First-principles data

When ordered Ba0.5Sr0.5S3 [C2] (1/1 superlattice) is calculated with DFT-PBEsol, the hole mass (harmonic mean over directions) is 0.731 m_e. When HfNi4Ag [F-43m] is calculated with PBEsol+DMFT, the largest lasting moment of a d shell in the paramagnet is 0.107 μB, the largest instantaneous moment of a d shell is 1.015 μB and the mass enhancement of the quasiparticles is 1.533. We ran DFT-r2SCAN on NbCrB3 [Amm2] (1/1 superlattice) and found that its net moment is 0.32 μB/atom. We ran WC on SrCaNi2Sn2Ge4 [Amm2] (1/1 superlattice) (remark: doubtful: it includes the strain energy of another functional's geometry) and found that its energy of formation is -0.46 eV/atom. We ran BEEF-vdW on ordered Mo0.5W0.5Cr5 [Pmmm] (1/1 superlattice) (remark: doubtful: it includes the strain energy of another functional's geometry) and found that its energy of formation is 0.08 eV/atom. We ran DFT-PBEsol on ZnInAsSe [R3m] and found that its volume is 25.5 Å³/atom. When Hg2BiSbAs2 [Pm] (1/1 superlattice) is calculated with DFT-r2SCAN, the computed band gap is 0.00 eV. We ran PET-OMAD-S (machine-learned potential) on VIr2 [C2/m] and found that its energy of formation is -0.42 eV/atom. We ran vdW-DF-cx on YCu2Ni2In [Imm2] (1/1 superlattice) (remark: doubtful: it includes the strain energy of another functional's geometry) and found that its energy of formation is -0.35 eV/atom. We ran MACE-MPA-0 (machine-learned potential) on PtZnO2 [R-3m] and found that its shear modulus (Hill average) is 51.43 GPa, its Young's modulus (Hill average) is 135.9 GPa, its elastic constant C11 is 160.0 GPa, its elastic constant C12 is 89.75 GPa, its elastic constant C13 is 71.34 GPa and its elastic constant C33 is 438.7 GPa. When monoclinic Cu2GeS3 [Cc] is calculated with DFT-PBEsol, the onset of strong absorption (10 per μm) is 1.023 eV, the reflectance at 589 nm is 31.10 %, the refractive index at 589 nm is 3.095, the extinction coefficient at 589 nm is 1.096, the refractive index at 193 nm is 2.210 and the extinction coefficient at 193 nm is 1.721. When MnCo3Ga4 [P4/mmm] is calculated with PET-OMat-S (machine-learned potential), the volume is 12.3 Å³/atom.